Calculated properties

1. CuScSnTeSe2 in Cmcm: r²SCAN Cu 3d electron count per atom (filled states) 9.7, band center ε_3d − E_VBM of occupied Cu states -2.93 eV, Sc 3d electron count per atom (filled states) 1.7, band center ε_3d − E_VBM of occupied Sc states -3.05 eV, Sn 5s electron count per atom (filled states) 1.9, band center ε_5s − E_VBM of occupied Sn states -6.56 eV
2. TiVMoZn in P4mm: r²SCAN Ti 3d electron count per atom (filled states) 3.0, occupied Ti 3d band center relative to the Fermi level -1.63 eV, V 3d electron count per atom (filled states) 4.0, occupied V 3d band center relative to the Fermi level -1.62 eV, Mo 4d electron count per atom (filled states) 5.5, occupied Mo 4d band center relative to the Fermi level -2.13 eV
3. IrB₃ in P6₃/mmc, #194: r²SCAN Ir 5d electron count per atom (filled states) 7.7, occupied Ir 5d band center relative to the Fermi level -4.34 eV, B 2p electron count per atom (filled states) 2.4, occupied B 2p band center relative to the Fermi level -6.56 eV
4. SnTeSe₄ in C2/m, #12: r2SCAN+rVV10 Se 4p electron count per atom (filled states) 4.4, band center ε_4p − E_VBM of occupied Se states -2.66 eV
5. La₃Cu₂Zn₂P₄ in P3̄m1, #164: r²SCAN Zn 3d electron count per atom (filled states) 10, occupied Zn 3d band center relative to the Fermi level -8.22 eV, P 3p electron count per atom (filled states) 4.1, occupied P 3p band center relative to the Fermi level -3.71 eV
6. Cs₂TlMo₃F₁₂ in C2/m, #12: r2SCAN+U Cs 5p electron count per atom (filled states) 6.0, band center ε_5p − E_VBM of occupied Cs states -7.21 eV, Tl 6s electron count per atom (filled states) 1.9, band center ε_6s − E_VBM of occupied Tl states -2.93 eV, Tl 6p electron count per atom (filled states) 0.4, band center ε_6p − E_VBM of occupied Tl states -4.31 eV
7. Mg₂PtZn in Pmmn, #59: r²SCAN Pt 5d electron count per atom (filled states) 9.4, occupied Pt 5d band center relative to the Fermi level -3.46 eV, Zn 3d electron count per atom (filled states) 10, occupied Zn 3d band center relative to the Fermi level -7.71 eV
8. LaFeNiAs2 in I-4m2: r²SCAN La 5d electron count per atom (filled states) 2.2, La 4f electron count per atom (filled states) 0.2, occupied La 4f band center relative to the Fermi level -1.81 eV, Fe 3d electron count per atom (filled states) 6.7, occupied Fe 3d band center relative to the Fermi level -2.82 eV, Ni 3d electron count per atom (filled states) 8.9
9. Be2SnGeP4 in I-4: r²SCAN P 3p electron count per atom (filled states) 3.6, band center ε_3p − E_VBM of occupied P states -3.18 eV
10. Sc2Ru5GeSi2 in P4/mbm: r²SCAN Sc 3d electron count per atom (filled states) 1.7, occupied Sc 3d band center relative to the Fermi level -2.16 eV, Ru 4d electron count per atom (filled states) 7.6, occupied Ru 4d band center relative to the Fermi level -2.43 eV, Ge 4s electron count per atom (filled states) 1.3, occupied Ge 4s band center relative to the Fermi level -9.47 eV
11. Yb(SeO3)Cl in Pnma: r²SCAN Yb 5d electron count per atom (filled states) 1.2, band center ε_5d − E_VBM of occupied Yb states -2.79 eV, Yb 4f electron count per atom (filled states) 13, band center ε_4f − E_VBM of occupied Yb states -1.46 eV, Se 4p electron count per atom (filled states) 2.1, band center ε_4p − E_VBM of occupied Se states -4.67 eV
12. PbPtPuO₆ in P3̄1c, #163: r²SCAN Pu 6d electron count per atom (filled states) 1.5, band center ε_6d − E_VBM of occupied Pu states -4.95 eV, Pu 5f electron count per atom (filled states) 4.9, band center ε_5f − E_VBM of occupied Pu states -1.62 eV, O 2p electron count per atom (filled states) 4.6, band center ε_2p − E_VBM of occupied O states -3.81 eV
13. HfTa3Ga2 in Fmm2: r²SCAN Hf 5d electron count per atom (filled states) 3.1, occupied Hf 5d band center relative to the Fermi level -2.09 eV, Ta 5d electron count per atom (filled states) 4.0, occupied Ta 5d band center relative to the Fermi level -1.99 eV, Ga 4s electron count per atom (filled states) 1.0, occupied Ga 4s band center relative to the Fermi level -7.44 eV
14. Rb₃IO₅ in Cmcm, #63: r²SCAN Rb 4p electron count per atom (filled states) 6.0, band center ε_4p − E_VBM of occupied Rb states -9.27 eV, I 5p electron count per atom (filled states) 1.5, band center ε_5p − E_VBM of occupied I states -5.43 eV, O 2p electron count per atom (filled states) 5.1, band center ε_2p − E_VBM of occupied O states -1.96 eV
15. Mg₂Rh₄GaGe in P4/mmm, #123: r²SCAN Rh 4d electron count per atom (filled states) 8.6, occupied Rh 4d band center relative to the Fermi level -2.66 eV, Ga 4s electron count per atom (filled states) 1.2, occupied Ga 4s band center relative to the Fermi level -7.52 eV, Ga 4p electron count per atom (filled states) 2.4, occupied Ga 4p band center relative to the Fermi level -3.82 eV
16. MgZr₃N in Pmmm, #47: r²SCAN Zr 4d electron count per atom (filled states) 3.0, occupied Zr 4d band center relative to the Fermi level -1.81 eV, N 2p electron count per atom (filled states) 4.0, occupied N 2p band center relative to the Fermi level -5.15 eV